Within DFT (r2SCAN), monoclinic ordered Sr₁.₂₅Ca₀.₇₅Si (100) (Pm) is found to have a specific surface energy of 0.6 J/m^2.
Within hybrid DFT (HSE06), monoclinic Mg₂SnGeN₄ (Pc) is found to have a magnetic moment per atom of 0.0 Bohr magnetons per atom.
Within r²SCAN+D4, rhombohedral Tb₂CBr₂ (R3̄m) is found to have a bulk modulus B0 of 36 GPa.
hexagonal SrBi₂O(BO₃)₂ (P6₃/m) was studied in hybrid DFT (HSE06), where its calculated direct gap Eg^dir equals 4.05 eV.
tetragonal ZnAl₂GeN₄ (I4̄2m) was studied in HSE06+D3, where its enthalpy of formation equals -1.0 eV per atom.
hexagonal V₅GaC₂ (P6₃/mmc) was studied in DFT (r2SCAN), where its magnetic moment per atom equals 0.0 Bohr magnetons per atom.
hexagonal LiAg₂Sn (P6₃/mmc) was studied in DFT (r2SCAN), where its shear modulus of elasticity equals 30 GPa and its Young's modulus equals 79 GPa.
TiNi15Si24 (P3m1) was studied in DFT (r2SCAN), where its magnetic moment per atom equals 0.0 Bohr magnetons per atom.
Within G0W0 with spin-orbit coupling, Ge3TeSe2 (P3m1) is found to have a calculated band gap of 0.6 eV.
Within r²SCAN+rVV10, monoclinic BiIn₂GaS₆ (P2₁/m) is found to have a calculated direct gap Eg^dir of 2.26 eV.
The nitrogen self-interstitial in WC-type niobium(III) nitride was studied in DFT (r2SCAN), where its binding energy (BE) of one additional N atom equals -3.85 eV, its change in cell volume induced by one extra nitrogen atom equals 11.7 Å^3 and its ΔM_tot of the cell on adding one N atom equals 0.00 Bohr magnetons.
tetragonal Cu₂MgSnTe₄ (211) (I4̄) was studied in DFT (r2SCAN), where its specific surface energy equals 0.4 J/m^2.
Within DFT (r2SCAN), the (110) surface of tetragonal tripotassium orthovanadate (K₃VO₄) (I4̄2m) is found to have a specific surface energy of 0.3 J/m^2.
Within DFT (r2SCAN), orthorhombic CaNiSi₃ (Cmmm) is found to have a mean formation energy of a set of vacancies of 1.68 eV.
Within DFT (r2SCAN), hexagonal ScBe₅ (112̄1) (P6/mmm) is found to have an electron work function of 4.4 eV.
Lu2RhTl (P4/mmm) was studied in r²SCAN+rVV10, where its bulk modulus B0 equals 92 GPa.